Q: What does HSE06 give for Pt3NiCs8As8 (space group C2/m)?
A: The formation energy is -0.6 eV per atom.

Task: estimate the r2SCAN+rVV10 result for InCdSbTe (space group Pmn21).
Answer: formation energy -0.3 eV per atom

Q: What does r2SCAN+rVV10 give for Al5AgS8 (space group R-3m)?
A: The formation energy is -1.2 eV per atom.

Task: estimate the r2SCAN+rVV10 result for CuSc2Si (space group I41md).
Answer: formation energy -0.6 eV per atom

Q: What does PBEsol give for Sn3B2S6 (space group R-3m)?
A: The formation energy is -0.3 eV per atom.

Task: estimate the r2SCAN result for Ga3Pt6Er (space group R-3c).
Answer: formation energy -0.9 eV per atom

Task: estimate the r2SCAN+rVV10 result for Ce(CO3)(OH)2 (space group P21).
Answer: formation energy -2.0 eV per atom

Q: What does r2SCAN+rVV10 give for Ac3Ba2O2N2H (space group I4/mmm)?
A: The formation energy is -1.7 eV per atom.

Q: What does HSE06 give for Zn4GeS6 (space group I-42d)?
A: The formation energy is -0.8 eV per atom.

Task: estimate the HSE06 result for Hf16PdZn15O48 (space group P1).
Answer: formation energy -2.7 eV per atom

Q: What does r2SCAN give for Zn3Mg3Li8S10 (space group Pmm2)?
A: The formation energy is -1.4 eV per atom.

Q: What does r2SCAN give for Sc15GdBa16O40 (space group Pm)?
A: The formation energy is -3.4 eV per atom.

Task: estimate the r2SCAN+D4 result for bismite (Bi2O3).
Answer: formation energy -1.3 eV per atom
In the lab, Bi2O3 (P21/c) shows a formation enthalpy of -571 kJ/mol (α, 298 K).

Task: estimate the r2SCAN result for Hf (space group P4132).
Answer: formation energy 0.1 eV per atom

Task: estimate the r2SCAN result for RhPd2Au3Be4 (space group Amm2).
Answer: formation energy -0.4 eV per atom

Task: estimate the r2SCAN result for Al2In2Ti6N3 (space group R-3m).
Answer: formation energy -1.1 eV per atom